Relaxed structures from a DFT study of Sn at the (21-31) twin boundary in hcp Ru

They can include metastable forms and reference structures, such as a clean host or a free molecule. Learned potentials proposed many of the starting structures, and made any amorphous part.

A bicrystal and its third vector (Ru167Sn), relaxed in r2SCAN:
168
Lattice="8.6692 6.1701 -0.0045 -6.474 6.1701 -0.0047 0.0004 -0.0185 24.9277" pbc="T T T"
Ru -2.414 6.275 0.57
Ru 2.636 6.275 0.573
Ru 7.68 6.272 0.574
Ru -1.915 2.555 0.919
Ru 3.132 2.558 0.915
Ru 1.708 8.728 0.915
Ru -0.532 4.715 1.592
Ru 4.515 4.714 1.598
Ru 3.089 10.886 1.593
Ru 0.553 2.302 1.69
Ru -0.874 8.474 1.69
Ru 4.175 8.474 1.691
Ru -3.015 4.409 2.408
Ru 2.034 4.408 2.406
Ru 0.607 10.578 2.408
Ru -4.115 6.79 2.509
Ru 0.934 6.79 2.512
Ru 5.982 6.79 2.514
Ru -0.156 0.36 3.27
Ru -1.585 6.531 3.257
Ru 3.465 6.529 3.263
Ru -1.244 2.752 3.483
Ru 3.806 2.754 3.481
Ru 2.379 8.923 3.481
Ru 1.275 2.459 4.164
Ru -0.148 8.63 4.165
Ru 4.898 8.628 4.165
Ru -4.862 4.864 4.265
Ru 0.184 4.864 4.257
Ru 5.234 4.864 4.268
Ru -2.34 4.572 4.997
Ru 2.709 4.573 4.997
Ru 1.283 10.743 4.998
Ru -3.403 6.97 5.135
Ru 1.645 6.971 5.14
Ru 6.692 6.969 5.141
Ru 0.545 0.508 5.861
Ru -0.881 6.678 5.856
Ru 4.168 6.679 5.864
Ru -0.533 2.929 6.023
Ru -1.958 9.098 6.025
Ru 3.088 9.1 6.025
Ru 2.001 2.617 6.741
Ru 0.571 8.79 6.739
Ru 5.619 8.788 6.74
Ru -4.132 5.036 6.888
Ru 0.918 5.033 6.879
Ru 5.968 5.034 6.889
Ru 3.444 4.749 7.635
Ru -1.608 4.751 7.64
Ru 2.015 10.924 7.639
Ru -2.663 7.146 7.76
Ru 2.387 7.146 7.76
Ru 7.432 7.143 7.763
Ru -5.197 6.849 8.476
Ru -0.149 6.841 8.472
Ru 4.906 6.847 8.484
Ru 0.189 3.089 8.598
Ru -1.238 9.26 8.611
Ru 3.816 9.269 8.6
Ru -2.309 2.798 9.29
Ru 2.731 2.8 9.297
Ru 1.325 8.974 9.301
Ru -3.447 5.181 9.541
Ru 1.623 5.167 9.504
Ru 6.652 5.179 9.552
Ru -0.92 4.91 10.221
Ru 4.122 4.895 10.277
Ru -1.98 7.289 10.343
Ru 2.693 11.066 10.274
Ru -0.54 1.111 10.364
Ru 3.111 7.282 10.356
Ru 0.621 7.068 10.941
Ru -4.495 7.067 11.034
Ru 0.923 3.246 11.094
Ru 5.635 7.057 11.057
Ru -0.502 9.389 11.112
Ru 4.561 9.385 11.095
Ru -1.646 2.924 11.885
Ru 3.369 2.908 11.898
Ru 1.972 9.084 11.881
Ru -2.912 5.388 12.233
Ru 2.302 5.448 12.179
Ru 7.309 5.432 12.237
Ru -5.481 6.038 13.04
Sn -0.48 5.998 13.026
Ru 4.645 6.056 13.051
Ru 0.59 3.443 13.414
Ru 4.11 9.734 13.388
Ru -0.925 9.755 13.385
Ru -0.904 1.408 14.08
Ru 2.721 7.586 14.072
Ru -2.378 7.658 14.116
Ru -1.963 3.807 14.164
Ru 3.089 3.874 14.159
Ru 1.65 10.003 14.161
Ru 1.581 1.699 14.918
Ru 0.17 7.941 14.945
Ru 5.209 7.901 14.892
Ru -3.777 5.502 14.982
Ru 1.301 5.476 15.045
Ru 6.308 5.512 15.013
Ru 2.359 11.944 15.746
Ru -1.286 5.774 15.799
Ru 3.79 5.792 15.763
Ru -0.183 3.387 15.979
Ru -1.618 9.568 15.968
Ru 3.441 9.553 15.966
Ru -2.702 3.676 16.656
Ru 2.348 3.675 16.656
Ru 7.059 7.442 16.75
Ru 0.917 9.827 16.653
Ru 2.025 7.443 16.761
Ru -3.055 7.451 16.762
Ru 0.909 1.566 17.498
Ru -0.504 7.728 17.487
Ru 4.537 7.737 17.492
Ru -4.496 5.339 17.632
Ru 0.557 5.329 17.636
Ru 5.606 5.34 17.636
Ru -1.969 5.633 18.351
Ru 3.079 5.631 18.356
Ru 1.654 11.799 18.351
Ru -0.892 3.208 18.521
Ru 4.159 3.208 18.517
Ru 2.729 9.38 18.515
Ru -3.423 3.521 19.235
Ru 1.627 3.521 19.232
Ru 0.201 9.693 19.234
Ru -3.767 7.271 19.374
Ru 1.281 7.272 19.38
Ru 6.33 7.27 19.376
Ru 0.182 1.385 20.134
Ru -1.245 7.556 20.133
Ru 3.806 7.556 20.129
Ru -5.239 5.163 20.257
Ru -0.193 5.163 20.258
Ru 4.86 5.162 20.262
Ru -2.706 5.456 20.982
Ru 2.344 5.458 20.975
Ru 7.392 5.457 20.977
Ru -1.619 3.043 21.098
Ru 3.431 3.041 21.094
Ru 2.005 9.212 21.092
Ru 0.882 3.336 21.78
Ru -0.545 9.506 21.78
Ru 4.503 9.51 21.778
Ru -4.456 7.127 22.028
Ru 0.592 7.127 22.031
Ru 5.639 7.128 22.027
Ru -0.499 1.244 22.759
Ru -1.925 7.413 22.752
Ru 3.124 7.412 22.76
Ru -0.885 5.025 22.856
Ru 4.161 5.024 22.861
Ru 2.736 11.196 22.857
Ru -3.429 5.251 23.532
Ru 1.619 5.252 23.524
Ru 6.666 5.253 23.529
Ru -2.36 2.918 23.589
Ru 2.688 2.918 23.586
Ru 1.262 9.09 23.586
Ru 0.235 3.216 24.355
Ru -1.189 9.386 24.355
Ru 3.858 9.384 24.354
Ru -5.106 6.856 24.702
Ru -0.054 6.854 24.708
Ru 4.994 6.857 24.708

A bicrystal and its third vector (Ru55Sn), relaxed in r2SCAN:
56
Lattice="5.0477 0 0.0067 -1.4262 6.1701 -0.0068 0.0331 -0.0197 25.0549" pbc="T T T"
Ru 4.057 0.103 0.576
Ru 3.135 2.557 0.918
Ru -0.533 4.717 1.595
Ru 0.554 2.306 1.693
Ru 2.034 4.409 2.409
Ru 2.359 0.622 2.515
Ru 4.892 0.361 3.267
Ru 3.805 2.755 3.483
Ru 1.277 2.46 4.169
Ru 0.187 4.864 4.26
Ru 2.709 4.575 4.997
Ru 3.071 0.802 5.143
Ru 0.545 0.509 5.861
Ru -0.533 2.931 6.03
Ru 2 2.621 6.743
Ru 0.92 5.033 6.884
Ru 3.443 4.754 7.641
Ru 3.807 0.979 7.765
Ru 1.277 0.668 8.479
Ru 0.188 3.091 8.61
Ru 2.739 2.798 9.321
Ru 1.618 5.162 9.516
Ru -0.923 4.911 10.242
Ru 4.521 1.124 10.348
Ru 2.035 0.905 10.963
Ru 0.915 3.238 11.128
Ru 3.383 2.894 11.967
Ru 2.241 5.391 12.187
Sn -0.41 6.004 13.111
Ru 0.659 3.434 13.492
Ru 4.136 1.471 14.233
Ru 3.165 3.858 14.241
Ru 1.653 1.729 15.075
Ru 1.368 5.461 15.151
Ru -1.21 5.783 15.925
Ru -0.131 3.39 16.086
Ru 2.405 3.656 16.772
Ru 3.493 1.275 16.897
Ru 0.981 1.56 17.623
Ru 0.626 5.329 17.76
Ru 3.145 5.631 18.473
Ru 4.222 3.207 18.642
Ru 1.693 3.521 19.362
Ru 2.773 1.096 19.509
Ru 0.247 1.383 20.262
Ru -0.128 5.158 20.385
Ru 2.406 5.453 21.106
Ru 3.494 3.04 21.223
Ru 0.946 3.334 21.907
Ru 2.08 0.955 22.162
Ru 4.614 1.241 22.887
Ru -0.821 5.023 22.984
Ru 2.751 2.917 23.716
Ru 1.685 5.25 23.656
Ru 0.298 3.215 24.484
Ru 1.433 0.683 24.838
